Mg-doped, O-deficient anatase TiO2 (1 Mg_Ti + 1 V_O in 12 f.u.), lowest-energy config. found, stress σ = 0 | PBEsol (remark: the same calculation in r2SCAN+rVV10 missed its lab check; these methods wrongly put other TiO2 phases below rutile) | total energy with respect to the rutile phase: -61.1 meV per formula unit
the gas-phase dissociative ionization e⁻ + AlCl(OH) → AlCl⁺ + OH + 2 e⁻ | CCSD(T)//ωB97X-D3(BJ) (remark: not checked against measurements) | minimum energy thermochemically required for the reaction at 0 K: 12.65 eV
clean tungsten (110) surface, reaction [C3H7O]* + Hf(NMe2)4 → NMe2* + [C3H7O]Hf(NMe2)3 (Hf(NMe2)4 = tetrakis(dimethylamido)hafnium) at a full inhibitor layer of isopropanol (bound by iPrOH → C3H7O* + ½ H2; 4.0 per nm²), 1.48 nm² surface unit cell | r2SCAN+rVV10 (remark: not checked against measurements; a structure isn't fully relaxed; includes a rearrangement of the surface; the top may be a constrained point on the way into the layer) | ΔE‡ relative to the separated reactants: 1.84 eV
Ge–Ge bond cleavage by water in the Ge cluster model Ge(GeH3)2F-GeH3 in the aqueous phase, in neat water with 3 additional explicit waters, direct route without adduct formation | ωB97M-V/SMD//B3LYP-D4 (remark: this method missed its lab check) | Gibbs free energy of the reactant complex relative to the separated reactants at 25 °C: 17.3 kJ/mol | Gibbs energy of the transition state relative to the separated reactants (Ge-O forms, Ge-Ge breaks and H transfer, 25 °C): 151.5 kJ/mol | free energy of the product complex with respect to the isolated reactants at 25 °C: 12.6 kJ/mol
surface reaction CH3CH2CH2CH3(a) → CH3CH2CH2CH2(a) + H(a) on the Si termination of hexagonal MoSi2(10-11) | harmonic transition-state theory on optB88-vdW//rev-vdW-DF2 (remark: the same calculation in rev-vdW-DF2 missed its lab check on barriers) | log10 k_f(200 °C) in s⁻¹: -4.4 | log10 k_f(300 °C) in s⁻¹: -1.6 | log10 k_f(400 °C) in s⁻¹: 0.4 | log10 of the reverse reaction rate per site in s⁻¹ at unit coverages and 300 °C: -2.7 | log10 of the fraction of gas-phase collisions with the surface that lead to reaction at 300 °C: -12.7
loss of one H atom from adsorbed CH3NH2 to the surface, forming CH3NH* and H*, on Al-terminated Al3Ta(110) | RPBE//rev-vdW-DF2 (remark: not checked against measurements) | reaction energy for separately adsorbed reactants and products: -0.07 eV
unsupported 5-cation-layer Hf0.5Zr0.5O2 (101) slab cleaved from the tetragonal P42/nmc phase, 3.6 × 3.6 × 5.2 Å cell setting, Hf/Zr ordered in alternate layers, 4 excess O bound as peroxide per 45 Å² of each surface | r2SCAN+rVV10 (remark: not checked against measurements; it may have no barrier to the lower form; only metastable) | mean QTAIM charge of the cations in cation plane 1 from the surface with the higher vacuum level: 2.64 e | mean QTAIM charge of the cations in cation plane 2 from the surface with the higher vacuum level: 2.68 e | mean QTAIM charge of the cations in cation plane 3 from the surface with the higher vacuum level: 2.68 e | mean QTAIM charge of the cations in cation plane 4 from the surface with the higher vacuum level: 2.67 e | mean QTAIM charge of the cations in cation plane 5 from the surface with the higher vacuum level: 2.63 e
gaseous WF5(NH2), name: amidopentafluorotungsten | ωB97M-V//ωB97X-D3(BJ) (remark: not checked against measurements) | vertical ionization energy: 11.57 eV | ionization energy (adiabatic): 10.28 eV | vertical electron affinity (VEA): 2.28 eV | EA_ad: 2.77 eV | vertical detachment energy of the anion: 3.32 eV
amorphous InGaZnO4 (cooled at 270 K/ps), H atom (of a hydroxyl; nearest O at 0.974 and 2.37 Å; its O has Ga at 1.95 Å (which has 4 O), In at 2.29 Å (6 O)) at interstitial H (charge -1; as a hydroxyl; nearest metals Ga at 2.4 Å, In at 2.5 Å, Zn at 2.6 Å, In at 2.7 Å and Zn at 2.7 Å) | LAK on r2SCAN geometries (remark: such values missed their lab check, which had only other elements; a learned potential made the glass; it may ionize in a larger cell; metals trap two of the electrons, and in HSE06 such forms are almost never as stable as charge +1; includes a lasting rearrangement of the glass) | ²H NMR quadrupolar coupling parameter C_Q: 0.272 MHz | EFG asymmetry parameter η: 0.06
bare Mo(110) substrate, ordered monolayer of the phosphonic acid C18H39O3P (R-PO(OH)2 → RPO3H* + ½ H2, R = octadecyl), Γ = 4.77 molecules nm⁻², 1/cell | optB88-vdW on rev-vdW-DF2 geometries (remark: this kind of calculation missed its lab check; such changes were mostly too negative; noisy by about 0.05 eV) | work function change upon coating: -2.71 eV
Si2N2O in Cmc21, Fe on Si's site, in its lowest form at each charge | r2SCAN (remark: not checked against measurements) | E(-/0) - E_VBM: 1.05 eV | pressure derivative of the (0/-1) level position above the valence-band maximum: 43 meV/GPa | pressure coefficient of the depth of the (0/-1) charge transition level below the conduction band edge: 23 meV/GPa
an isolated pair of neutral Co and Tl atoms, lowest electronic state found, head-on collision, by centre-of-mass energy | scalar-relativistic MP2 (remark: not checked against measurements; lacks spin-orbit coupling, which matters here) | minimum approach distance at an energy of 100 eV: 1.139 Å
formation of [Si(C3H2O4)(OH)3]⁻ and H2O from [SiO(OH)3]⁻ and C3H4O4 in aqueous media, ligand, in any protonation state: malonate | r2SCAN-D4/SMD//B3LYP-D4 with 12 explicit outer waters (remark: not checked against measurements, and ωB97M-V/SMD's mean absolute error on binding constants is 1.8 log units) | base-10 logarithm of the equilibrium constant at 25 °C: 0.8
Sn3NiSr in I4mm, geometry optimized at the r²SCAN level | LAK | ρ₀λ product along a (constant mean free path approximation): 18.7 ×10⁻¹⁶ Ω m² | ρλ along the c axis at constant λ: 23.8 ×10⁻¹⁶ Ω m² | resistivity-mean free path product ρλ in the constant-λ approximation (from the orientationally averaged conductivity): 20.1 ×10⁻¹⁶ Ω m²
SiO2(101) surface in the α-cristobalite phase with a silanol number of 4.9 OH/nm² (single silanols), etch step (*O)3Zr(OH) + HCl(g) → (*O)3ZrCl + H2O(g) (HCl replacing OH; Zr in place of the reacting Si atom), 1.63 nm² supercell | HSE06-D3(BJ)//r2SCAN+rVV10 with a ωB97M-V cluster correction (remark: r2SCAN+rVV10 missed its lab check on barriers; a higher saddle may lie on the way; the saddle covers only a later part of the step; the saddle may be that of another motion) | reaction barrier relative to the initial structure of the pathway: 0.37 eV | saddle-point energy relative to the separated-reactant asymptote: -0.91 eV | overall barrier height (greatest energy of any state above any preceding one, desorption steps included): 0.87 eV
clean ruthenium (0001) surface, reaction [C6H5N]H* + HfCpCl3 → [C6H5N]Hf(C5H5)Cl2* + HCl (HfCpCl3 = trichloro(cyclopentadienyl)hafnium) at a full inhibitor layer of aniline (bound by aniline → C6H6N* + ½ H2; 1.9 per nm²), 1.57 nm² supercell, gas pressure 10 Pa | transition-state theory on r2SCAN+rVV10 (remark: not checked against measurements; a higher saddle may lie on the way; from a constrained structure, not a true saddle; the true top may be higher; with estimated vibrations) | lg(A/s⁻¹) for the forward reaction of the adsorbed reactant, T = 250 °C: 13.1 | log10 of the rate constant from the adsorbed state in s⁻¹ at 250 °C: -4.1